Computed values

Calculations on a Rh substitutional in cubic diamond (C) (charge 0, spin 1/2, about C3v symmetry, nucleus: C with 4 C at 1.49 to 1.56 Å and 1 Rh at 2.49 Å, 1.49 Å from the atom with the most spin, mean of 3 alike) with r²SCAN on HSE06 geometries (remark: in a test radical the isotropic part was over 25% off the all-electron value) yield a carbon-13 contact hyperfine coupling of -16.4 MHz and an axial component b of the carbon-13 hyperfine tensor (A∥ = a + 2b) of 0.59 MHz.

Calculations on a Mo dopant on a Si site in 4H-SiC in P63mc (4H polytype, charge 0, spin 1, on the quasi-cubic site of Si, about C3v symmetry, nucleus: C with 3 Si at 1.87 Å and 1 Mo at 2.07 Å, 2.07 Å from the atom with the most spin) with DD-PBE0 on HSE06 geometries yield a carbon-13 contact hyperfine coupling of -13.4 MHz, an axial component b of the carbon-13 hyperfine tensor (A∥ = a + 2b) of -0.28 MHz and a ∫(ρ↑ − ρ↓) dV over the atom's Voronoi cell of 0.041 electrons.